Calculated properties

compound & symmetry & case & functional & longest Zn–neighbour distance in the first coordination sphere [Å] & relative volume change [%] \\
\hline
Cd$_3$ZnSe$_4$ & No. 6 & 4 GPa & PBEsol & 2.436 & -6.154 \\